MnP-type FeAs(101), top layer As, then Fe<sub>2</sub>As by r2SCAN => surface energy 1.05 J m⁻²
Ag<sub>3</sub>NbSe<sub>2</sub>S<sub>2</sub>(010) (space group Cmm2, no. 35), top layer a half-occupied layer of Ag, then S by r2SCAN+rVV10 => surface energy 0.55 J m⁻²
gamma-BaP<sub>2</sub>O<sub>6</sub>(100), top layer O, then O and Ba by r2SCAN => surface energy 0.42 J m⁻²
GeSi3O8 (space group P3221), (10-10) surface, ending in half a plane of Si over 2 O by r2SCAN => surface energy 1.03 J m⁻²
YPdZn(210) (space group Pnma, no. 62), top layer Pd, then Y by r2SCAN => surface energy 1.15 J m⁻²
Gd2NCl3 (space group Pbcn), (100) surface, ending in Cl over Gd by r2SCAN => surface energy 0.36 J m⁻²
Mg<sub>2</sub>Ni<sub>3</sub>Rh(01-12) (space group R-3m, no. 166), top layer a half-occupied layer of Ni, then Mg by r2SCAN => surface energy 1.79 J m⁻²
CuInGa<sub>4</sub>Se<sub>8</sub>(103) (space group P-42m, no. 111), top layer a half-occupied layer of CuIn, then 2 Se by r2SCAN+rVV10 => surface energy 0.67 J m⁻²
Ba<sub>3</sub>Sc<sub>2</sub>O<sub>5</sub>S(112) (space group P4/mmm, no. 123), top layer Sc, then Ba by r2SCAN => surface energy 1.20 J m⁻²
calcium manganese diphosphate (010) (space group P-1, #2), terminated by 3 O over Ca by r2SCAN+U => surface energy 0.46 J m⁻²
CeRh<sub>2</sub>Ge<sub>2</sub>(103) (space group I4/mmm, no. 139), top layer Rh, then Ge by r2SCAN => surface energy 1.17 J m⁻²
CsCdAuS2 (space group Cmme), (010) surface, ending in half a plane of Cs over S by r2SCAN+rVV10 => surface energy 0.36 J m⁻²
Cs<sub>3</sub>Cr<sub>2</sub>Cl<sub>9</sub>(10-11) (space group P6<sub>3</sub>/mmc, no. 194), top layer Cl, then Cs by r2SCAN+U+rVV10 => surface energy 0.26 J m⁻²
olivine-type Mg2SiS4 (space group Pnma), (121) surface, ending in S over 2 S by r2SCAN => surface energy 0.56 J m⁻²
Pd<sub>2</sub>HfIn(111) (space group Fm-3m, no. 225), top layer a half-occupied layer of In, then Pd by r2SCAN => surface energy 1.60 J m⁻²
BaTaS3 (space group P63/mmc), (11-20) surface, ending in half a plane of S over BaTaS by r2SCAN => surface energy 0.36 J m⁻²